Computed values

crystal; system; theory; remark; result
rutile (TiO2); Tc-for-Ti substitution, net magnetization 2 μB (q = +1), 3 μB (q = 0); HISS; "depends on the cell's size; such values missed their lab check"; "relaxation energy (charge +1, from the geometry of charge 0) 0.98 eV; Huang Rhys factor (charge +1, from the geometry of charge 0) 21; effective phonon energy (charge +1, along the +1/0 configuration coordinate) 41 meV; relaxation energy (charge 0, from the geometry of charge +1) 1.11 eV; Huang Rhys factor (charge 0, from the geometry of charge +1) 23; effective phonon energy (charge 0, along the +1/0 configuration coordinate) 41 meV"
the reaction Ni(iPr-dad)2* → Ni(iPr-dad)* + iPr-dad* on Al-terminated NiAl(100); iPr-dad: 1,4-diisopropyl-1,4-diazabutadiene; harmonic transition-state theory on r2SCAN+rVV10//rev-vdW-DF2; "the same calculation in rev-vdW-DF2 missed its lab check on barriers; the path may rise further; only an estimate, as no saddle converged"; "log10 of the forward rate constant in s⁻¹ (200 °C) 10.5; log10 of the forward rate constant in s⁻¹ (300 °C) 10.8; log10 of the forward rate constant in s⁻¹ (400 °C) 11.1; log10 of the backward rate constant in s⁻¹ (300 °C, per site at unit coverages) -26.1; log10 of the reaction probability per collision from the gas (300 °C) 0.0"